Q: What does r2SCAN meta-GGA give for Hf6N (P-31m)?
A: The formation energy is -0.61 eV/atom.

Q: What does r2SCAN meta-GGA give for the (0001) surface of Ca2InTaO6 (R3)?
A: The surface energy σ is 1.44 J/m².

Q: What does r2SCAN+rVV10 give for the (0 1 0) surface plane of CuGaTeS (Cc, monoclinic)?
A: The ionisation energy is 5.20 eV.

Q: What does r2SCAN+rVV10 give for La₄Pt₃Te (P6₃/mmc, hexagonal)?
A: The average volume per atom is 28.8 Å³ per atom.

Q: What does r2SCAN+rVV10 give for the (121) surface of Cd4BeTe5 (I-4)?
A: The surface energy σ is 0.52 J/m².

Task: estimate the r2SCAN meta-GGA result for ZnSiAsP (Cc, monoclinic) (temperature: 300).
Answer: lattice thermal conductivity κL in the c direction at 300 K from the phonon BTE with the r2SCAN functional 24.13 W m⁻¹ K⁻¹

Task: estimate the perturbation theory (r2SCAN) result for IGZO (R3m, rhombohedral).
Answer: electronic dielectric constant supplied to AMSET 4.1

Task: estimate the r2SCAN meta-GGA result for NbV₂C (Cmcm, orthorhombic).
Answer: modulus of elasticity in shear 153 GPa and tensile modulus 383 GPa

Task: estimate the r2SCANh result for chalcopyrite MgSnAs₂.
Answer: ε_inf 9.04, lowest zone-center optical phonon frequency 69 cm^-1 and highest zone-centre vibrational frequency including the LO shift 309 cm^-1

Task: estimate the r2SCAN meta-GGA result for TaBO4 (I41/amd).
Answer: lattice thermal conductivity along the a axis at 300 K from the Boltzmann transport equation with r2SCAN 43.14 W m⁻¹ K⁻¹, lattice thermal cond. κ_latt ∥ b (T = 300 K, r2SCAN, Boltzmann eq.) 43.14 W m⁻¹ K⁻¹, lattice thermal conductivity κL in the c direction at 300 K from the phonon BTE with the r2SCAN functional 51.99 W m⁻¹ K⁻¹, phonon mean free path at which the normalized cumulative κL reaches 0.5 (BTE with r2SCAN, T = 300 K) 187.3 nm, r2SCAN-BTE orientationally averaged lattice thermal conductivity at 300 K in the isotopically pure limit 46.25 W m⁻¹ K⁻¹ and τ_4ph⁻¹/τ_tot⁻¹ for heat-carrying modes (r2SCAN-BTE, T = 300 K) 2.0 %

Q: What does r2SCAN meta-GGA give for Ti₄InAlN₂ (Pmma, orthorhombic)?
A: The bulk modulus K is 160 GPa.

Q: What does r2SCAN meta-GGA give for PrTi₂Ir₂ (I4/mmm, tetragonal)?
A: The modulus of elasticity in shear is 35 GPa and the tensile modulus is 98 GPa.

Task: estimate the r2SCAN meta-GGA result for Sr₂ErNbO₆ (P2₁/c, monoclinic) (temperature: 300).
Answer: lattice thermal conductivity κL in the c direction at 300 K from the phonon BTE with the r2SCAN functional 3.08 W m⁻¹ K⁻¹

Q: What does DD-RSH-CAM with spin-orbit coupling give for Na₄WO₅ (P1̄, triclinic)?
A: The calculated difference between the lowest direct and fundamental band gaps (E_dir − Eg) in DD-RSH-CAM is 0.02 eV.

Q: What does r2SCAN+rVV10 give for Ba2HgI6 (P21/c)?
A: The crystal density is 5.58 g/cm³, the E_hull (compound itself excluded from the hull) is 14 meV/atom and the cohesive energy is 3.04 eV/atom.

Q: What does r2SCAN with the gap of HSE06, with independent particles give for La₃InTe₆ (Pnnm, orthorhombic) (gap: HSE06, wavelength: 1550, height: 310)?
A: The maximum refractive index over all polarization directions at a wavelength of 1550 nm is 3.57.

Task: estimate the r2SCAN meta-GGA result for La₂GaSi (P2₁/m, monoclinic) (remark: the magnetic order is undecided).
Answer: maximum magnetic moment on an individual atom 0.07 Bohr magnetons, magnetization 0.00 T, abs((N_↑ − N_↓)/(N_↑ + N_↓)) at EF 5 % and ferromagnetic stabilization energy relative to the lowest competing magnetic order -1 meV per magnetic atom

Task: estimate the r2SCAN's bands fitted to HSE06's (with spin-orbit coupling) result for K₄U₅O₁₅(TeO₃)₂ (P1̄, triclinic).
Answer: electronic band gap used (HSE06 hybrid functional, spin-orbit effects included) 3.33 eV

Task: estimate the r2SCAN+rVV10 result for K₂Th₂S₅ (Cmce, orthorhombic).
Answer: formation energy -2.08 eV/atom

Task: estimate the HSE06 hybrid DFT result for La3Al5O12 (Ia-3d).
Answer: calculated electronic band gap 5.24 eV

Q: What does HSE06+D3 give for Bi2Si3O9 (P63/m)?
A: The average volume per atom is 13.4 Å³ per atom.

Q: What does r2SCAN's bands fitted to HSE06's (with spin-orbit coupling) give for lithium calcium germanate (I4̄2m, tetragonal)?
A: The electronic band gap used (HSE06 hybrid functional, spin-orbit effects included) is 6.17 eV.

Q: What does r2SCAN meta-GGA give for the (100) surface of Mo2BeB (Amm2)?
A: The WF is 3.62 eV.

Q: What does r2SCAN meta-GGA give for copper cadmium germanium sulfide (I4̄2m, tetragonal)?
A: The modulus of elasticity in shear is 30 GPa and the tensile modulus is 79 GPa.